Computed values

With RPBE on rescaled r2SCAN geometries, we obtain for one sulfur atom captured by a single vacancy in W (tungsten) in Pm-3n (ground-state W vacancy site, 8 W around S, vacancy formation counted, S reference gas-phase S2) (remark: not checked against measurements) a solution energy (without zero-point energy) of 1.67 eV and a solution energy (with zero-point energy from r2SCAN) of 1.70 eV.

Calculations on the HCHO* → CH2* + O* step on ruthenium(0001) carrying 1.9 preadsorbed 1,3-cyclohexadiene (chd) molecules per nm² (1.59 nm² cell, chd: 1,3-cyclohexadiene) with RPBE//rev-vdW-DF2 yield an activation barrier from the adsorbed reactant of 0.95 eV and a reverse activation barrier from the separately adsorbed products of 1.86 eV.

Calculations on an In atom (bonded to 5 O; to 6 O without the defect; 2.62 Å from the defect) at an O vacancy (charge 0; the missing O was bonded to 3 In; nearest metals In at 1.9 Å, In at 2.0 Å, In at 2.6 Å, Ga at 2.7 Å and Ga at 3.2 Å) in amorphous indium gallium zinc oxide with an atomic ratio of In:Ga:Zn = 2:1:3 with LAK on r2SCAN geometries (remark: such values missed their lab check, which had only other elements; a learned potential made the glass) yield a quadrupole coupling C_Q of ¹¹⁵In of 260 MHz.

With DD-PBE0 on HSE06 geometries, we obtain for S replacing O (SO) in m-zirconia (charge -1, spin 1/2, on the O site with 3 Zr at a mean 2.09 Å, about C1 symmetry, nucleus: Zr with 6 O at 2.15 to 2.29 Å and 1 S at 2.42 Å, with the most spin) (remark: hardly checked against measurements for such a metal; much of the isotropic part may be the PAW potential's error; the isotropic part is numerically unsure by about 3 MHz; the orbital term is left out, and may be large; the isotropic part lacks core polarization) an isotropic ⁹¹Zr hyperfine coupling a of 60.8 MHz.

With r2SCAN+rVV10, we obtain for the band of the antisymmetric N-H stretch of weakly hydrogen-bonded NH2 bonded to Si (2 modes per cell) at the reacting site after the step N-H* + HfCl4 → N-HfCl3* + HCl on α-cristobalite SiO2(101) surface with 4.9 NH2/nm² (cell area 1.6 nm²) (remark: such values missed their lab check in r2SCAN+rVV10; one of several forms of this termination; the product may have lower forms; rough for a hydrogen-bonded group) an anharmonic wavenumber (Morse estimate) of 3426 cm-1.

With r2SCAN+rVV10, we obtain for TiO2-terminated tetragonal SrTiO3(001), initially bare, with 2.5 O per nm² each replaced by 2 F (1.21 nm² surface cell) a highest occupied level of the slab's upper half (relative to vacuum) of -7.39 eV and a lowest unoccupied level of the slab's upper half (relative to vacuum) of -4.97 eV.

Calculations on an ordered monolayer of the alkene C14H12 (Ge-H* + R-CH=CH2 → Ge-CH2CH2R*, R = biphenyl-4-yl) on H-terminated Ge(100)-(2×1) (one H per dimer atom) (coverage 3.13 molecules nm⁻², 2 per surface cell) with r2SCAN+rVV10 on rev-vdW-DF2 geometries (remark: not checked against measurements) yield a reaction energy per molecule (from the uncoated surface and the gas, negative if favourable) of -1.91 eV.

Calculations on a C atom (in C4H13N2OZr; bonded to 3 H and N; one of 4 alike) of the adsorbed product of the step O-Zr(NMe2)3* + H2O → O-Zr(NMe2)2(OH)* + HNMe2 (earlier: Zr(NMe2)4 binds at O-H and loses NMe2 as HNMe2) on amorphous InGaZnO4 surface with OH at an areal density of 6.9 nm⁻² (θ = 0.86 nm⁻²) with r2SCAN ΔSCF on r2SCAN+rVV10 geometries (remark: its lab check passed, but had no case like this; one small patch, and a learned potential made the glass; the surface is metastable, as it has a lower form; the product may have lower forms) yield a core-level C 1s binding energy (from the vacuum level of the adsorbate-free surface, calibrated to one measured line) of 290.58 eV.

With r2SCAN+rVV10//rev-vdW-DF2, we obtain for CH(ads) on (Al,Co)-terminated CoAl(110) with CO(ads) already present at 4.4 nm⁻² (surface cell area 0.91 nm²) (remark: the same calculation in rev-vdW-DF2 missed its lab check on clean surfaces; the slab's lower magnetic state isn't used) a formation energy (against CH4(g) and H2(g)) of 1.07 eV and a change in adsorption energy from the clean surface (positive if weaker) of 0.18 eV.

Calculations on the band of the symmetric Hf-Cl stretch of Cl bonded to Hf (mixed with the antisymmetric In-O stretch of OH bonded to three In; one mode per cell) at the reacting site after the step O-H* + HfCl4 → O-HfCl3* + HCl on hydroxylated bixbyite In2O3(111) surface with 3.4 bridging OH/nm² (cell area 1.8 nm²) with rev-vdW-DF2 (remark: the product may have lower forms) yield a mean length of the stretching bonds of 2.407 Å.

Calculations on the gas-phase dissociative ionization e⁻ + MnCp(CO)(OH2) → MnCp(CO) + H2O⁺ + 2 e⁻ with r2SCAN-D4//ωB97X-D3(BJ) (remark: not checked against measurements; a ground state's spin is unsure) yield a thermochemical threshold energy at 0 K of 12.57 eV.

With DD-PBE0 on r2SCAN geometries, we obtain for an extra Ir atom in organosilicate glass (SiCOH) with CH2 as a quarter of its bridges (charge +1, mean over cells) (remark: not checked against measurements; the glass is a bond-switching model; a saddle is unconfirmed; a lower path may be missing) a barrier to migrate 10 Å from its lowest site of 3.66 eV.

Calculations on a freestanding 0.42-nm-diameter nanowire oriented along the [110] direction of TaC (tantalum carbide) in Fm-3m (4-atom Ta2C2 repeat unit) with DFT (r2SCAN) (remark: magnetic here, unlike the bulk, perhaps spuriously) yield a mean change in bond length on relaxing from the ideal cut of -10.2 % and a largest distance between nuclei across the wire of 2.4 Å.

Calculations on Hf-on-Ga substitutional defect near the amorphous HfO2/amorphous InGa3Zn2O8 heterointerface (0.7 Å into the amorphous InGa3Zn2O8 from interface 2, at a site bonded to 4 O, Fermi level at the VBM of amorphous InGa3Zn2O8, against hcp Hf and α-Ga) with hybrid DFT (HSE06) (remark: one site in one model; a hybrid's energy for a metal is a doubtful reference; not checked against measurements) yield a formation energy (charge +1) of -6.63 eV.

With harmonic transition-state theory on RPBE//rev-vdW-DF2, we obtain for SiCl4* → SiCl3* + Cl* over Si-terminated NbSi2(10-12) in the presence of 3.9 CH3O per nm² (surface cell area 1.53 nm²) (remark: may be too fast, as any rise to the separated fragments isn't counted; the reactant is unbound in this method, so this means little) a log10 of the forward rate constant in s⁻¹ (200 °C) of -0.1, a log10 of the forward rate constant in s⁻¹ (300 °C) of 2.1 and a log10 of the forward rate constant in s⁻¹ (400 °C) of 3.6.

Calculations on Ti replacing Si paired with Be replacing Si (TiSi–BeSi) in 4H-silicon carbide (4H polytype, charge -2, on the Si site with 4 C at 1.89 to 1.90 Å and the Si site with 4 C at 1.88 to 1.89 Å, atom: Be with 4 C at 1.88 to 1.92 Å, part of the defect) with DFT (r2SCAN) yield a Bader charge of Be (ground state) of 1.64 e.

With rev-vdW-DF2//r2SCAN+rVV10, we obtain for the reaction N-H* + B(OEt)3 → N-B(OEt)2* + EtOH (first ligand exchange) on β-Si3N4(0001) with respective NH2 and NH surface densities of 6.0 and 6.0 nm⁻² (1.50 nm² supercell) (remark: r2SCAN+rVV10 missed its lab check on barriers) an activation barrier (from the adsorbed state) of 1.23 eV, a transition-state energy (relative to the separated reactants) of 0.55 eV, a reverse barrier (from the adsorbed products) of 0.90 eV and an overall barrier (largest rise from any state to a later one, desorption included) of 1.23 eV.

With RPBE, we obtain for a single Na adatom on Ag(111) (remark: the same calculation in r2SCAN+rVV10 missed its lab check on metal adatoms) an adsorption energy from the free atom (negative if bound) of -1.509 eV.

With RPBE at r2SCAN's lattice, we obtain for S replacing O paired with Ba replacing Hf (SO–BaHf) in monoclinic hafnium oxide in P21/c (charge +2, at a 3-fold site of O, C1 symmetry, atom: the defect's S, with 2 O, 3 Hf and 1 Ba as neighbours) a single-atom (Einstein) wavenumber (stiffest axis, with all other atoms held) of 522 cm-1.

With DFT (r2SCAN), we obtain for Cu-doped ZnTe (F-43m, 5.6×10²⁰ cm⁻³, 3.12% of Zn sites substituted) (periodic neutral dopants, pristine r2SCAN+rVV10 cell) (remark: not checked against measurements) a change from spin-orbit coupling in the Fermi level's depth in the band (undoped host with as many holes in rigid bands) of 0.132 eV.

With r2SCAN+rVV10, we obtain for the reaction O-H* + TiCl4 → O-TiCl3* + HCl (first ligand exchange) on AlN(10-10), with one OH on each top Al and one H on each top N (0.93 nm² cell) a highest occupied level of the slab (before the step, relative to vacuum) of -6.95 eV and a lowest unoccupied level of the slab (before the step, relative to vacuum) of -1.85 eV.

With RPBE//rev-vdW-DF2, we obtain for the reaction Ta(NH2)Cp2* → TaCp2* + NH2* on N-terminated ε-TaN(10-11) (remark: this method puts whole depositions too far uphill) a reaction energy (each species adsorbed separately) of -1.03 eV.

With LAK on r2SCAN geometries, we obtain for ZnO:P (P63mc, [P] = 1.2×10²¹ cm⁻³, 2.78% of Zn sites) (periodic array of neutral dopants, undoped r2SCAN lattice, site symmetry m, no SOC) (remark: not checked against measurements; another form is close in energy, and other methods may prefer it) a Fermi level above the conduction band edge (undoped host with as many electrons in rigid bands) of 1.181 eV and a density of states at the Fermi level (undoped host with as many electrons in rigid bands) of 2e+21 per eV per cm³.

Calculations on an O vacancy defect paired with La replacing Zr (VO–LaZr) in zircon-type ZrSiO4 (charge 0, spin 1/2, about Cs symmetry, nucleus: O with 1 Si at 1.63 Å and 2 Zr at 2.13 to 2.34 Å, 3.3 Å from the atom with the most spin, mean of 2 alike) with r2SCAN on HSE06 geometries (remark: this charge is never the stable one; in a test radical the isotropic part was over 25% off the all-electron value) yield an isotropic ¹⁷O hyperfine coupling a of -5.06 MHz and an axial ¹⁷O hyperfine coupling b (A∥ = a + 2b) of -2.02 MHz.

Calculations on Re replacing W paired with N replacing Se (ReW–NSe) in 2H-tungsten diselenide (2H polytype, at the measured lattice, charge 0, Cs symmetry, atom: the defect's N, with 2 W and 1 Re as neighbours) with DFT (r2SCAN) yield a single-atom (Einstein) wavenumber (stiffest axis, with all other atoms held) of 565 cm-1, a single-atom (Einstein) wavenumber (middle axis, with all other atoms held) of 562 cm-1 and a single-atom (Einstein) wavenumber (softest axis, with all other atoms held) of 546 cm-1.

With rev-vdW-DF2 on r2SCAN+rVV10 geometries, we obtain for Re adatom on freestanding h-BN (monolayer) with a four-atom pore, made by removing one N and its three neighbours, with each of the 6 rim atoms capped by a single H (remark: not checked against measurements; a trap on the path costs more to leave; assumes that the spin changes freely) a barrier to pass through the sheet from where it lands of 1.19 eV.

With transition-state theory on RPBE//r2SCAN+rVV10, we obtain for the ligand transfer F* + AlCl3 → Cl* + AlFCl2, which hands Cl to the added Zr atom (originally bonded to 6 F) on β-ZrF4(100) with one added ZrF4 unit (1.54 nm² cell) (remark: r2SCAN+rVV10 missed its lab check on barriers; a lower path may exist) a log10 of the rate of crossing the barrier in s⁻¹ (from the gas at 1 Torr, per free site, 350 °C) of -8.1 and a log10 of the rate constant of crossing the barrier in s⁻¹ (from the adsorbed state, 150 °C) of 0.2.

With harmonic transition-state theory on optB88-vdW//rev-vdW-DF2, we obtain for breakdown of Zn(C2H5)F already adsorbed on platinum (111) into ZnF* and C2H5* (remark: the same calculation in rev-vdW-DF2 missed its lab check on barriers; the saddle is mainly another motion than the bond's breaking) a log10 of the forward rate constant in s⁻¹ (200 °C) of 10.8, a log10 of the forward rate constant in s⁻¹ (300 °C) of 11.1, a log10 of the forward rate constant in s⁻¹ (400 °C) of 11.4, a log10 of the backward rate constant in s⁻¹ (300 °C, per site at unit coverages) of 1.2 and a log10 of the reaction probability per collision from the gas (300 °C) of 0.0.

With transition-state theory on r2SCAN+rVV10 with PBEsol's prefactor, we obtain for a single Y adatom on Pd(100) (remark: this method missed its lab check on barriers; the slab's magnetism may be an artefact; the prefactor is assumed, and may be tenfold off) a rate per path of exchange with a surface atom (25 °C) of 0.00075 s⁻¹, a rate per path of exchange with a surface atom (100 °C) of 0.96 s⁻¹, a rate per path of exchange with a surface atom (250 °C) of 3400 s⁻¹ and a rate per path of exchange with a surface atom (400 °C) of 310000 s⁻¹.

With hybrid DFT (HSE06), we obtain for Al on C's site next to B on C's site in C in Fd-3m (charge +1, spin 1/2, about Cs symmetry, nucleus: B with 3 C at 1.53 Å and 1 Al at 1.92 Å, part of the defect, 3.13 Å from the atom with the most spin) (remark: probably depends on the cell's size; in a test radical the isotropic part was over 25% off the all-electron value) an isotropic ¹¹B hyperfine coupling a of -4.27 MHz and an axial ¹¹B hyperfine coupling b (A∥ = a + 2b) of 0.84 MHz.

Calculations on a C atom (bonded to 3 H and C; one of 2 alike) of intact adsorbed HNEt2 on clean Ir(111) (θ = 0.98 nm⁻²) with PBEsol ΔSCF on r2SCAN+rVV10 geometries (remark: its lab check passed, but had no case like this) yield a core-level C 1s binding energy (from the Fermi level, calibrated to one measured line) of 284.41 eV.

With r2SCAN+rVV10, we obtain for a 5-atom Re cluster on Al(111) (lowest flat-lying form) (remark: the flat form may be barely stable, or a saddle) a shortest Re-Re distance within the cluster of 2.38 Å, a shortest distance to a surface Al atom of 2.41 Å, a net Hirshfeld spin moment on the cluster of 1.1 μB and an adhesion energy against the free cluster frozen in this shape (positive if bound) of 14.30 eV.